Fe$_7$Pd$_3$ (P4/nmm, No. 129) by r2SCAN -> enthalpy of formation -0.1 eV atom⁻¹
Co$_8$UO$_4$(SO$_4$)$_7$ (Cmm2, No. 35) by r2SCAN+U -> enthalpy of formation -1.6 eV atom⁻¹
PdBi (P4/nmm, No. 129) by optB86b-vdW -> enthalpy of formation -0.1 eV atom⁻¹
Sr$_2$MnGe$_3$(PO$_4$)$_6$ (P$\bar{1}$, No. 2) by r2SCANh -> enthalpy of formation -2.4 eV atom⁻¹
La$_3$BC$_2$N (Cmcm, No. 63) by r2SCAN -> enthalpy of formation -0.8 eV atom⁻¹
NiBi (Cmcm) by PBEsol -> enthalpy of formation 0.0 eV atom⁻¹ [measured: NiBi (P63/mmc): formation enthalpy = -7.8 kJ/mol, or -0.0404 eV/atom]
B2AsP (P3m1) by r2SCAN+rVV10 -> enthalpy of formation -0.3 eV atom⁻¹
Ba$_3$Mg$_4$Ru$_2$ (I4/mcm, No. 140) by r2SCAN+rVV10 -> enthalpy of formation 0.3 eV atom⁻¹
CaN$_9$ (P$\bar{1}$, No. 2) by r2SCAN -> enthalpy of formation -0.2 eV atom⁻¹
Mg$_5$Pd$_6$Bi (P4/mmm, No. 123) by r2SCAN -> enthalpy of formation -0.6 eV atom⁻¹
BeGaAlSiN$_4$ (Pc, No. 7) by r2SCAN -> enthalpy of formation -1.3 eV atom⁻¹
LiTa$_3$Si$_6$N$_{12}$ (P6$_3$/mcm, No. 193) by r2SCAN -> enthalpy of formation -1.2 eV atom⁻¹
FePtP$_6$ (C2/m, No. 12) by r2SCAN -> enthalpy of formation -0.5 eV atom⁻¹
Gd$_3$Be$_4$ScAl$_4$O$_{16}$ (Pm, No. 6) by r2SCAN -> enthalpy of formation -3.3 eV atom⁻¹
Mg$_2$GeTe$_4$ (I$\bar{4}$, No. 82) by r2SCAN+rVV10 -> enthalpy of formation -0.6 eV atom⁻¹
Pt$_8$Al (I4/mmm, No. 139) by r2SCAN -> enthalpy of formation -0.3 eV atom⁻¹
Na$_4$LiF$_5$ (I4/m, No. 87) by r2SCAN+rVV10 -> enthalpy of formation -3.0 eV atom⁻¹
K-jarosite (KFe$_3$(SO$_4$)$_2$(OH)$_6$) by r2SCAN+U -> enthalpy of formation -1.6 eV atom⁻¹
Cs2TcO3F3 (Cmc21) by r2SCAN+rVV10 -> enthalpy of formation -2.4 eV atom⁻¹
MnCu3As2 (Pmma) by r2SCAN -> enthalpy of formation 0.0 eV atom⁻¹
Rb$_2$CaF$_4$ (I4/mmm, No. 139) by r2SCAN -> enthalpy of formation -3.5 eV atom⁻¹
Mg$_{15}$ZnS$_{16}$ (Cmm2, No. 35) by r2SCAN -> enthalpy of formation -1.6 eV atom⁻¹
Ti3Ag2Al4 (Cmmm) by r2SCAN -> enthalpy of formation -0.3 eV atom⁻¹
Ca$_5$GdF$_{12}$ (R32, No. 155) by r2SCAN -> enthalpy of formation -4.0 eV atom⁻¹
Ti$_5$C$_4$Bi (P6$_3$/mmc, No. 194) by r2SCAN -> enthalpy of formation -0.8 eV atom⁻¹
Ti$_3$NbC$_4$ (I4/mmm, No. 139) by r2SCAN -> enthalpy of formation -0.9 eV atom⁻¹
Zn14AuInS16 (I-42m) by r2SCANh -> enthalpy of formation -0.9 eV atom⁻¹
T2-phase Ta$_5$GeB$_2$ by r2SCAN -> enthalpy of formation -0.7 eV atom⁻¹
RhSbS (P2$_1$3, No. 198) by r2SCAN+rVV10 -> enthalpy of formation -0.7 eV atom⁻¹
GeSi$_{15}$C$_{16}$ (Pmm2, No. 25) by r2SCAN+rVV10 -> enthalpy of formation -0.3 eV atom⁻¹
Fe$_2$Co (P4/mmm, No. 123) by r2SCAN -> enthalpy of formation -0.2 eV atom⁻¹
HfPt$_7$ (Fm$\bar{3}$m, No. 225) by r2SCAN -> enthalpy of formation -0.5 eV atom⁻¹